Computed values

crystal & symmetry & case & method & remark & ω_max(Γ) [cm-1] \\
\hline
ordered Sn0.4Si0.2Ge0.4 & #160 & - & SevenNet-0 (machine-learned potential) & without LO-TO splitting & 308 \\
CMn2Sn2Zr2 & #139 & - & r2SCAN & doubtful; without LO-TO splitting & 567 \\
V3Zr & #129 & - & PBEsol & without LO-TO splitting & 279 \\
Sc4AsSe3 & I4/mmm & - & SevenNet-0 (machine-learned potential) & without LO-TO splitting & 217 \\
C10H8 & P21/c & - & rVV10 & without LO-TO splitting & 3108 \\
InPtTi & #189 & - & MACE-MPA-0 (machine-learned potential) & without LO-TO splitting & 217 \\
Al2Co2IrMn2Ni & #74 & - & SevenNet-l3i5 (machine-learned potential) & without LO-TO splitting & 348 \\
Cu2SnAs2 & I-42d & - & PET-OMAD-S (machine-learned potential) & without LO-TO splitting & 241 \\
hexagonal close-packed Ru & - & +0.8% biaxial strain in the (0001) plane & r2SCAN & without LO-TO splitting & 262 \\
Co3Sc2Sn2 & #160 & - & PET-OMat-S (machine-learned potential) & without LO-TO splitting & 248 \\
UAsTe & P4/nmm & +4.5% biaxial strain in the (001) plane, other dimensions held & MACE-MPA-0 (machine-learned potential) & without LO-TO splitting & 144 \\
CuIn2Pd3 & #156 & - & SevenNet-0 (machine-learned potential) & without LO-TO splitting & 205 \\
CdMg3Zn4Se8 & P3m1 & - & PBEsol & without LO-TO splitting & 333 \\
CdMgSeTe & #160 & +1% biaxial strain in the (10-10) plane & PBEsol & without LO-TO splitting & 242 \\
Mg3PbSe2Te2 & #42 & - & PET-OMat-S (machine-learned potential) & without LO-TO splitting & 266 \\
In2Ni5 & #66 & - & PET-OMat-S (machine-learned potential) & without LO-TO splitting & 265 \\
MnFe6Ga6 & Immm & - & PET-OMat-S (machine-learned potential) & without LO-TO splitting & 303 \\
ordered Sn0.375Ge0.625 & #215 & - & LDA & without LO-TO splitting & 250 \\
Al2MnNi3 & #123 & - & SevenNet-l3i5 (machine-learned potential) & without LO-TO splitting & 291 \\
Hf3PtS7Se & #156 & - & rev-vdW-DF2 & without LO-TO splitting & 327 \\
CsNa2P & Fm-3m & - & LDA & without LO-TO splitting & 151 \\
S2Sn & - & nanosheet, +1.2% biaxial strain in its plane & PBEsol & without LO-TO splitting & 348 \\
LuO7Ti2Y & #5 & - & MACE-MPA-0 (machine-learned potential) & without LO-TO splitting & 770 \\
Bi5InSr2 & #65 & - & BLYP & without LO-TO splitting & 99 \\
Mo3NiW2 & #47 & - & HSE06 & without LO-TO splitting & 247 \\
FeNi12Pt3 & #123 & - & EAM (force field) & without LO-TO splitting & 304 \\
Ge3O8Zr & #111 & - & PBEsol & without LO-TO splitting & 810 \\
AuMg5Ga4 & R-3m & - & PET-MAD-S 1.6 (machine-learned potential) & without LO-TO splitting & 274 \\
Hf2InOs & #123 & - & PET-OMat-S (machine-learned potential) & without LO-TO splitting & 160 \\
Hf2ZrCo4Ge2Si2 & Immm & - & PBEsol & without LO-TO splitting & 429 \\
Al5Co4Ti & #123 & - & MACE-MPA-0 (machine-learned potential) & without LO-TO splitting & 377 \\
C7H6BrN3O4S2 & #1 & - & rVV10 & doubtful: the cell isn't fully relaxed; without LO-TO splitting & 3363 \\